[r²SCAN] SrCoZnGa2 (space group P4/mmm): net spin moment = 0.21 μB per atom
[r²SCAN] Y2ScZn3 (space group P4/mmm): net spin moment = 0.00 μB per atom
[r²SCAN+rVV10] Cs2RhBr6 (space group Fm-3m): net spin moment = 0.11 μB per atom
[r²SCAN+U] Ba2MnPtO6 (space group P-3m1): net spin moment = 0.00 μB per atom
[r²SCAN] Zr6MnBi2 (space group P-62m): net spin moment = 0.00 μB per atom
[r²SCAN+rVV10] Cs2OsBr5Cl (space group I4mm): net spin moment = 0.00 μB per atom
[r²SCAN] Fe2Ni2PdPt2 (space group C2/m): net spin moment = 1.26 μB per atom
[r²SCAN+U] Ca2TaMoO6 (space group C2/m): net spin moment = 0.00 μB per atom
[r²SCAN] Rb3GdSi2O7 (space group P63/mmc): net spin moment = 0.54 μB per atom
[r²SCAN+U] CeMgInCl6 (space group P-31c): net spin moment = 0.11 μB per atom
[r²SCAN+U] Ba2Cu2CoAmO7 (space group Pmm2): net spin moment = 0.00 μB per atom
[r²SCAN+U] nickel diselenite (NiSe2O5) (space group Pbcn): net spin moment = 0.00 μB per atom
[r²SCAN+rVV10] Cs2CuBr3Cl (space group Immm): net spin moment = 0.14 μB per atom
[r²SCAN] Na2CrRh2Se6 (space group C2/m): net spin moment = 0.21 μB per atom
[r²SCAN] Lu6Co30P19 (space group P-6): net spin moment = 0.16 μB per atom
[r²SCAN+rVV10] La4RhBr5 (space group C2/m): net spin moment = 0.00 μB per atom